Calculated properties

| compound | case | method | remark | result |
|---|---|---|---|---|
| α-cristobalite SiO2(101) surface with a single-silanol density of 4.9 nm⁻² | reaction O-H* + Co(acac)2 → O-Co(acac)* + Hacac (first ligand exchange), lateral cell area of 1.63 nm² | RPBE//r2SCAN+rVV10 | not checked against measurements; a structure isn't fully relaxed | binding energy before reaction (negative if bound) 0.53 eV; reaction energy ΔE, separated reactants → separated products 0.74 eV; overall reaction energy at the best site found, separated reactants to separated products 0.39 eV; energy change from separated reactants to products still adsorbed on the surface 1.01 eV |
| β-Si3N4(0001) with 6.0 Si-H and 6.0 NH per nm² | etch step (*N)2(*NH)SiH + HF(g) → (*N)(*NH)SiHF + *NH (HF breaking the Si-N back bond (to *N)), 1.50 nm² cell | HSE06-D3(BJ)//r2SCAN+rVV10 with a ωB97M-V cluster correction | not checked against measurements | binding energy of the reactant to the surface (negative if bound) -0.45 eV; reaction energy from separated reactants to product 0.00 eV |
| clean silicon (001) surface with a 2×1 reconstruction | reaction SnH4(g) → SnH3* + H* (dissociative adsorption) at the two atoms of one dimer (bare Si and bare Si), lateral cell area of 2.36 nm² | rev-vdW-DF2//r2SCAN+rVV10 | not checked against measurements | binding energy before reaction (negative if bound) -0.67 eV |